Calculated properties

At the PBE level, Al2AsP (Pmmn, orthorhombic) ((2+2) SL) shows an average bond length from As to its 6 closest atoms of 2.655 Å.